tetragonal MoNiO$_6$Sr$_2$, (100) surface by band alignment (HSE06, as a correction to r2SCAN+U+rVV10) (remark: about 0.7 eV more on a face of like energy) => HSE06 conduction band offset relative to GaAs for the most stable surface 0.33 eV